PET-MAD-S 1.6 (machine-learned potential) predicts that Al4NPAs2 (Amm2) (remark: without LO-TO splitting) has a maximum zone-center phonon frequency (no LO-TO splitting) of 555 cm^-1. DFT (PBEsol) gives Sn3PbGe4Si4 (P1) a speed of sound (longitudinal, polycrystalline) of 4.575 km/s, a S-wave velocity of the polycrystalline material of 2.644 km/s and a Debye temperature Θ_D from the average sound velocity of 296.3 K. r2SCAN+D3(BJ) gives AlTe (aluminum monotelluride) (R3m) a mean atomic volume of 31.3 Å³ per atom. DFT (PBEsol) predicts that Hf2ScN (hafnium scandium nitride) (P63/mmc) (remark: without LO-TO splitting) has a maximum zone-center phonon frequency (no LO-TO splitting) of 496 cm^-1. HSE06 hybrid DFT gives Rb4BeP2 (rubidium beryllium phosphide) (R-3m) a computed min. direct gap of 1.699 eV. BLYP gives TiRhCu (C2/c) (+4.5% biaxial strain in the (010) plane) a mean density of states in a window of roughly ±0.2 eV centred on E_F of 0.629 states/eV per atom, an energy difference ΔE with respect to the unstrained lattice of 46.96 meV per atom and a mean in-plane stress σ_∥ (positive = tensile) of 10.42 GPa. r2SCAN meta-GGA predicts that Pb2AlNbO6 (Pmm2) has a mean atomic volume of 12.3 Å³ per atom. DFT (PBEsol) gives Sc3CuO6 (scandium copper oxide) (P-1) (under biaxial strain of +3% in the (010) plane) (remark: without LO-TO splitting) a maximum zone-center phonon frequency (no LO-TO splitting) of 653 cm^-1.